Task: estimate the r2SCAN+rVV10 result for P-3m1 Ti2O(10-10) on P63/mmc Hf(10-11), fit 2.
Answer: work per unit area to separate the interface into two free surfaces 4.16 J/m^2, smallest cross-interface atomic separation 2.75 Å and interfacial contact potential -0.275 eV

Task: estimate the r2SCAN+rVV10 result for scheelite hafnium germanate (001) on tetragonal Ag2BaGeS4(001).
Answer: work per unit area to separate the interface into two free surfaces 0.497 J/m^2, smallest cross-interface atomic separation 2.46 Å and interface dipole potential 0.194 eV

Task: estimate the r2SCAN+rVV10 result for hexagonal Ti2InN(0001) on cubic barium sulfide (100), coincidence cell 2 (remark: this method failed a lab check: work of separation).
Answer: work per unit area to separate the interface into two free surfaces 1.27 J/m^2

Task: estimate the r2SCAN+rVV10 result for cubic holmium monotelluride (100) on α-Al(100), coincidence cell 4.
Answer: work per unit area to separate the interface into two free surfaces 1.35 J/m^2, smallest cross-interface atomic separation 2.95 Å and interfacial contact potential -1.30 eV

Task: estimate the r2SCAN+rVV10 result for tetragonal zirconium dihydride (101) on hexagonal perovskite Ba5Ta4O15(0001) (remark: this method failed a lab check: work of separation).
Answer: work per unit area to separate the interface into two free surfaces 0.453 J/m^2

Q: What does r2SCAN+rVV10 give for orthorhombic AlGaN2(100) [wurtzite (11-20)] on cubic Cu3VS4(100)?
A: The work per unit area to separate the interface into two free surfaces is 1.05 J/m^2, the smallest cross-interface atomic separation is 1.88 Å and the interface dipole potential is 0.201 eV.

Task: estimate the r2SCAN+rVV10 result for orthorhombic indium monosulfide (100) on cubic gallium phosphide (110).
Answer: work per unit area to separate the interface into two free surfaces 0.635 J/m^2, smallest cross-interface atomic separation 2.30 Å and interface dipole potential 0.227 eV

Q: What does r2SCAN+rVV10 give for monoclinic scandium tantalate (010) on rhombohedral aluminum fluoride (01-12)?
A: The work per unit area to separate the interface into two free surfaces is 1.05 J/m^2, the smallest cross-interface atomic separation is 2.00 Å and the interface dipole potential is -3.28 eV.

Task: estimate the r2SCAN+rVV10 result for Pa-3 PtAs2(110) on Fm-3m ZrO2(110).
Answer: work per unit area to separate the interface into two free surfaces 0.978 J/m^2, smallest cross-interface atomic separation 1.74 Å and interface dipole potential 1.32 eV

Task: estimate the r2SCAN+rVV10 result for tetragonal AlGaAs2(112) [zincblende (110)] on tetragonal copper gallium diselenide (110), coincidence cell 2.
Answer: work per unit area to separate the interface into two free surfaces 1.44 J/m^2, smallest cross-interface atomic separation 2.33 Å and interface dipole potential -0.0583 eV

Q: What does r2SCAN+rVV10 give for hexagonal terbium(0001) on CsCl-type TiTc(100)?
A: The work per unit area to separate the interface into two free surfaces is 4.00 J/m^2, the smallest cross-interface atomic separation is 2.66 Å and the interfacial contact potential is -0.816 eV.

Task: estimate the r2SCAN+rVV10 result for cubic Laves phase NdPt2(110) on cubic LaPt2(110).
Answer: work per unit area to separate the interface into two free surfaces 3.48 J/m^2, smallest cross-interface atomic separation 2.72 Å and interfacial contact potential 0.224 eV